An In atom (bonded to 5 O; 3.22 Å from the defect) at an O vacancy with one H 2.8 Å away (charge -1; as H on metal; the missing O was bonded to 3 In; the metals nearest to the vacant site are In at 1.4 Å, Zn at 2.0 Å, Zn at 2.4 Å, In at 2.5 Å and Zn at 3.2 Å) in non-crystalline In-Zn oxide of metal composition In:Zn = 2:1 was studied in r2SCAN (remark: not checked against measurements; a learned potential made the glass; the structure isn't a minimum in HSE06; it may ionize in a larger cell; metals trap two of the electrons, and in HSE06 such forms are almost never as stable as charge +1; without the cell's charged background, about 0.2 eV higher per unit of positive charge; with the core hole its sign may differ), where its initial-state contribution to the In 1s binding energy shift from the average over In atoms in the defect-free film equals -0.11 eV and its initial-state In 1s core-level shift (CLS) from the same atom's binding energy in the pristine structure equals -0.10 eV.
An In atom (bonded to 5 O and 1 H; to 5 O without the defect; 2.19 Å from the defect) at an O vacancy with one H 2.3 Å away (charge -1; as H on metal; the missing O was bonded to 3 In; the metals nearest to the vacant site are In at 1.3 Å, In at 2.0 Å, In at 2.5 Å, In at 3.7 Å and In at 3.8 Å) in non-crystalline In-Ga oxide of metal composition In:Ga = 3:1 was studied in r2SCAN (remark: not checked against measurements; a learned potential made the glass; the structure isn't a minimum in HSE06; it may ionize in a larger cell; metals trap two of the electrons, and in HSE06 such forms are almost never as stable as charge +1; without the cell's charged background, about 0.2 eV higher per unit of positive charge; with the core hole its sign may differ), where its initial-state contribution to the In 1s binding energy shift from the average over In atoms in the defect-free film equals -0.10 eV and its initial-state In 1s core-level shift (CLS) from the same atom's binding energy in the pristine structure equals -0.08 eV.
An In atom (bonded to 5 O; to 6 O without the defect; 2.50 Å from the defect) at an O vacancy holding one H (charge +1; as H on metal; the missing O was bonded to 1 In and 2 Ga; nearest metals Ga at 1.6 Å, Ga at 2.0 Å, In at 2.5 Å, Ga at 3.3 Å and Ga at 3.6 Å) in amorphous In-Ga oxide (In:Ga = 1:5) was studied in r2SCAN (remark: not checked against measurements; a learned potential made the glass; without the cell's charged background, about 0.2 eV higher per unit of positive charge; with the core hole its sign may differ), where its initial-state contribution to the In 1s binding energy shift from the average over In atoms in the defect-free film equals 0.21 eV and its initial-state In 1s core-level shift (CLS) from the same atom's binding energy in the pristine structure equals 0.34 eV.
Within r2SCAN, an In atom (bonded to 5 O; 2.78 Å from the defect) at interstitial H (charge -1; as H on metal; nearest metals Ga at 1.6 Å, In at 2.3 Å, Zn at 2.7 Å, In at 2.8 Å and In at 3.3 Å) in amorphous oxide with a metal composition of In:Ga:Zn = 3:2:1 (remark: not checked against measurements; a learned potential made the glass; usually not the lowest form at this charge; without the cell's charged background, about 0.2 eV higher per unit of positive charge; with the core hole its sign may differ) is found to have an initial-state contribution to the In 1s binding energy shift from the average over In atoms in the defect-free film of -0.06 eV and an initial-state In 1s core-level shift (CLS) from the same atom's binding energy in the pristine structure of -0.01 eV.
Within r2SCAN, an In atom (bonded to 5 O; 3.91 Å from the defect) at interstitial H (charge +1; as a hydroxyl; nearest metals Ga at 2.3 Å, Ga at 2.4 Å, Ga at 2.7 Å, Ga at 2.8 Å and In at 2.9 Å) in non-crystalline In-Ga oxide of metal composition In:Ga = 1:1 (remark: not checked against measurements; a learned potential made the glass; without the cell's charged background, about 0.2 eV higher per unit of positive charge; with the core hole its sign may differ) is found to have an initial-state contribution to the In 1s binding energy shift from the average over In atoms in the defect-free film of 0.38 eV and an initial-state In 1s core-level shift (CLS) from the same atom's binding energy in the pristine structure of 0.11 eV.
Within r2SCAN, an In atom (bonded to 6 O; 3.57 Å from the defect) at interstitial H (charge -1; as H on metal; nearest metals Ga at 1.5 Å, Ga at 2.5 Å, Ga at 2.7 Å, In at 2.9 Å and In at 3.2 Å) in amorphous In-Ga-Zn oxide (In:Ga:Zn = 2:3:1) (remark: not checked against measurements; a learned potential made the glass; usually not the lowest form at this charge; without the cell's charged background, about 0.2 eV higher per unit of positive charge; with the core hole its sign may differ) is found to have an initial-state contribution to the In 1s binding energy shift from the average over In atoms in the defect-free film of -0.27 eV and an initial-state In 1s core-level shift (CLS) from the same atom's binding energy in the pristine structure of 0.01 eV.
Within r2SCAN, an In atom (bonded to 6 O; 3.80 Å from the defect) at an O vacancy with one H 2.4 Å away (charge -1; as H on metal; the missing O was bonded to 1 In and 2 Zn; the metals nearest to the vacant site are Zn at 1.5 Å, Zn at 1.6 Å, In at 2.4 Å, Zn at 2.8 Å and Zn at 2.9 Å) in amorphous oxide with a metal composition of In:Ga:Zn = 5:1:6 (remark: not checked against measurements; a learned potential made the glass; it may ionize in a larger cell; metals trap two of the electrons, and in HSE06 such forms are almost never as stable as charge +1; without the cell's charged background, about 0.2 eV higher per unit of positive charge; with the core hole its sign may differ) is found to have an initial-state contribution to the In 1s binding energy shift from the average over In atoms in the defect-free film of -0.35 eV and an initial-state In 1s core-level shift (CLS) from the same atom's binding energy in the pristine structure of 0.04 eV.
Within r2SCAN, an In atom (bonded to 6 O; 3.70 Å from the defect) at an O vacancy with one H 4.2 Å away (charge -1; as H on metal; the missing O was bonded to 1 In and 2 Ga; the metals nearest to the vacant site are Zn at 1.7 Å, In at 1.8 Å, In at 2.3 Å, In at 2.4 Å and Ga at 3.5 Å) in amorphous oxide with a metal composition of In:Ga:Zn = 4:1:1 (remark: not checked against measurements; a learned potential made the glass; metals trap two of the electrons, and in HSE06 such forms are almost never as stable as charge +1; without the cell's charged background, about 0.2 eV higher per unit of positive charge; with the core hole its sign may differ) is found to have an initial-state contribution to the In 1s binding energy shift from the average over In atoms in the defect-free film of 0.08 eV and an initial-state In 1s core-level shift (CLS) from the same atom's binding energy in the pristine structure of -0.06 eV.
An In atom (bonded to 5 O; 3.35 Å from the defect) at an O vacancy (charge 0; the missing O was bonded to 2 In and 1 Ga; nearest metals In at 1.4 Å, Ga at 1.8 Å, In at 2.9 Å, In at 3.3 Å and Zn at 3.5 Å) in amorphous oxide with a metal composition of In:Ga:Zn = 3:1:1 was studied in r2SCAN (remark: not checked against measurements; a learned potential made the glass; includes a lasting rearrangement of the glass; with the core hole its sign may differ), where its initial-state contribution to the In 1s binding energy shift from the average over In atoms in the defect-free film equals 0.71 eV and its initial-state In 1s core-level shift (CLS) from the same atom's binding energy in the pristine structure equals 0.40 eV.
Within r2SCAN, an In atom (bonded to 6 O; 2.86 Å from the defect) at interstitial H (charge -1; as a hydroxyl; nearest metals Ga at 2.4 Å, In at 2.5 Å, In at 2.6 Å, In at 2.6 Å and In at 2.9 Å) in non-crystalline In-Ga oxide of metal composition In:Ga = 2:1 (remark: not checked against measurements; a learned potential made the glass; it may ionize in a larger cell; metals trap two of the electrons, and in HSE06 such forms are almost never as stable as charge +1; without the cell's charged background, about 0.2 eV higher per unit of positive charge; with the core hole its sign may differ) is found to have an initial-state contribution to the In 1s binding energy shift from the average over In atoms in the defect-free film of 0.09 eV and an initial-state In 1s core-level shift (CLS) from the same atom's binding energy in the pristine structure of -0.17 eV.
An In atom (bonded to 5 O; 3.30 Å from the defect) at interstitial H (charge +1; as a hydroxyl; nearest metals Ga at 2.3 Å, In at 2.7 Å, Ga at 3.1 Å, In at 3.3 Å and Ga at 3.3 Å) in non-crystalline In-Ga oxide of metal composition In:Ga = 1:2 was studied in r2SCAN (remark: not checked against measurements; a learned potential made the glass; without the cell's charged background, about 0.2 eV higher per unit of positive charge; with the core hole its sign may differ), where its initial-state contribution to the In 1s binding energy shift from the average over In atoms in the defect-free film equals 0.08 eV and its initial-state In 1s core-level shift (CLS) from the same atom's binding energy in the pristine structure equals 0.14 eV.
An In atom (bonded to 6 O; 3.49 Å from the defect) at an O vacancy holding two H (charge +2; as one H on metal and a hydroxyl; the missing O was bonded to 2 Ga and 1 Zn; nearest metals Ga at 1.8 Å, Zn at 1.9 Å, Ga at 2.8 Å, Ga at 3.2 Å and In at 3.5 Å) in amorphous In-Ga-Zn oxide (In:Ga:Zn = 10:1:1) was studied in r2SCAN (remark: not checked against measurements; a learned potential made the glass; without the cell's charged background, about 0.2 eV higher per unit of positive charge; with the core hole its sign may differ), where its initial-state contribution to the In 1s binding energy shift from the average over In atoms in the defect-free film equals 0.07 eV and its initial-state In 1s core-level shift (CLS) from the same atom's binding energy in the pristine structure equals -0.05 eV.
An In atom (bonded to 6 O; 3.82 Å from the defect) at interstitial H (charge +1; as a hydroxyl; nearest metals In at 2.7 Å, In at 2.7 Å, In at 2.7 Å, In at 3.2 Å and In at 3.8 Å) in amorphous form of In$_2$O$_3$ was studied in r2SCAN (remark: not checked against measurements; a learned potential made the glass; the structure isn't a minimum in HSE06; without the cell's charged background, about 0.2 eV higher per unit of positive charge; with the core hole its sign may differ), where its initial-state contribution to the In 1s binding energy shift from the average over In atoms in the defect-free film equals -0.54 eV and its initial-state In 1s core-level shift (CLS) from the same atom's binding energy in the pristine structure equals 0.03 eV.
Within r2SCAN, an In atom (with a share of the trapped electrons; neighbours O at 2.18, 2.29, 2.35 and 2.51 Å; nearest metal Zn at 2.63 Å; 2.6 Å from the defect) at interstitial H (charge -1; as a hydroxyl; nearest metals Zn at 2.5 Å, In at 2.5 Å, Zn at 2.5 Å, In at 2.6 Å and Zn at 2.6 Å) in melt-quenched amorphous InGaZnO$_4$ (quench rate 3 K/ps) (remark: not checked against measurements; a learned potential made the glass; it may ionize in a larger cell; metals trap two of the electrons, and in HSE06 such forms are almost never as stable as charge +1; includes a lasting rearrangement of the glass; without the cell's charged background, about 0.2 eV higher per unit of positive charge; with the core hole its sign may differ) is found to have an initial-state contribution to the In 1s binding energy shift from the average over In atoms in the defect-free film of 0.26 eV and an initial-state In 1s core-level shift (CLS) from the same atom's binding energy in the pristine structure of -0.07 eV.